CuAgB2Se4 (P-1) by r2SCAN → density of states within about 0.4 eV of the Fermi energy 0.185 states/eV per atom, highest Γ-point phonon frequency of the simulation cell 1016 cm⁻¹
CVMo (P2/m) by vdW-DF-cx → density of states within about 0.4 eV of the Fermi energy 0.513 states/eV per atom, energy relative to the composition-weighted average of CV2 and CMo2 in their P-3m1 forms -28.12 meV/atom
Cu4In (I4/m) by r2SCAN → density of states within about 0.4 eV of the Fermi energy 0.287 states/eV per atom, highest Γ-point phonon frequency of the simulation cell 202.3 cm⁻¹
InNiCu2Sn8 (I4/mmm) by r2SCAN → density of states within about 0.4 eV of the Fermi energy 0.453 states/eV per atom
Sr2Ag2PSb (Amm2) by BLYP → density of states within about 0.4 eV of the Fermi energy 0.107 states/eV per atom
Ta6NiPt (Pm-3) by r2SCAN (remark: doubtful: the average over energy may be far from the value at the Fermi level itself, and can even change the other way) → density of states within about 0.4 eV of the Fermi energy 0.936 states/eV per atom
ScMo5 (P4/mmm) by PBEsol → density of states within about 0.4 eV of the Fermi energy 0.789 states/eV per atom
In3Al4P4Sb3 (R3m) by r2SCAN → density of states within about 0.4 eV of the Fermi energy 0.086 states/eV per atom
Y3PdAg2 (P4/mmm) by HISS → density of states within about 0.4 eV of the Fermi energy 0.559 states/eV per atom
ScCoIr2B2 (Cccm) by PBEsol → density of states within about 0.4 eV of the Fermi energy 0.458 states/eV per atom, Voigt–Reuss–Hill shear modulus 127.1 GPa, isotropic Young's modulus in the Voigt–Reuss–Hill (VRH) scheme 328.2 GPa, highest Γ-point phonon frequency of the simulation cell 819.4 cm⁻¹, Voigt-Reuss-Hill Poisson ratio ν_VRH 0.291, speed of sound (longitudinal, polycrystalline) 6.030 km/s
LiCrBr4 (I-4) by PBEsol → density of states within about 0.4 eV of the Fermi energy 0.475 states/eV per atom, highest Γ-point phonon frequency of the simulation cell 348.1 cm⁻¹, maximum site-projected spin moment 2.768 Bohr magnetons
Ti2NbAl9 (P-3m1) by PBEsol → density of states within about 0.4 eV of the Fermi energy 0.565 states/eV per atom, Voigt–Reuss–Hill shear modulus 72.42 GPa, isotropic Young's modulus in the Voigt–Reuss–Hill (VRH) scheme 180.3 GPa, highest Γ-point phonon frequency of the simulation cell 351.5 cm⁻¹, energy relative to the composition-weighted average of TiAl3 and NbAl3 in their Pm-3m forms -0.013 meV/atom, Voigt-Reuss-Hill Poisson ratio ν_VRH 0.245
TiCu2Pd (P4/mmm) by r2SCAN → density of states within about 0.4 eV of the Fermi energy 0.937 states/eV per atom, spin polarization near the Fermi level 35.11 %, highest Γ-point phonon frequency of the simulation cell 247.1 cm⁻¹, maximum site-projected spin moment 0.983 Bohr magnetons
SmNi2P2 (Fmmm), +3% biaxial strain in the (001) plane, other dimensions held by HSE06 → density of states within about 0.4 eV of the Fermi energy 0.414 states/eV per atom, maximum site-projected spin moment 5.223 Bohr magnetons
Ca6Mg3Ag2Au (Cmmm) by r2SCAN → density of states within about 0.4 eV of the Fermi energy 0.714 states/eV per atom, Voigt–Reuss–Hill shear modulus 15.55 GPa, isotropic Young's modulus in the Voigt–Reuss–Hill (VRH) scheme 40.26 GPa, highest Γ-point phonon frequency of the simulation cell 198.7 cm⁻¹, energy relative to the composition-weighted average of Ca2MgAu and Ca2MgAg in their P4/mmm forms -0.569 meV/atom, Voigt-Reuss-Hill Poisson ratio ν_VRH 0.294
Ti3C2Ta (P6_3/mmc) by HISS → density of states within about 0.4 eV of the Fermi energy 0.440 states/eV per atom
Ti3TeSe (Cmcm) by rSCAN → density of states within about 0.4 eV of the Fermi energy 0.664 states/eV per atom
MoW2H3 (Cmcm) by r2SCAN-L → density of states within about 0.4 eV of the Fermi energy 0.415 states/eV per atom, energy relative to the composition-weighted average of WH and MoH in their P63/mmc forms -1.289 meV/atom
Zr4Al (I4/m) by PBEsol → density of states within about 0.4 eV of the Fermi energy 1.132 states/eV per atom
Ni4Sn5Ge3 (P-43m), +1.6% uniaxial strain along [001] by HISS (remark: doubtful) → density of states within about 0.4 eV of the Fermi energy 0.246 states/eV per atom
BaCoIrCu (Cm) by r2SCAN → density of states within about 0.4 eV of the Fermi energy 0.580 states/eV per atom, spin polarization near the Fermi level -13.58 %, highest Γ-point phonon frequency of the simulation cell 275.0 cm⁻¹, maximum site-projected spin moment 1.830 Bohr magnetons, energy relative to the composition-weighted average of BaIr2Cu and BaCo2Cu in their R3m forms -67.29 meV/atom
Pt4Al7Sn (P-43m) by TPSS (remark: doubtful) → density of states within about 0.4 eV of the Fermi energy 0.368 states/eV per atom
YRh2GaBC (Fmm2) by OFR2 → density of states within about 0.4 eV of the Fermi energy 0.410 states/eV per atom
ScIrCoIn (I-4m2) by r2SCAN+rVV10 → density of states within about 0.4 eV of the Fermi energy 0.402 states/eV per atom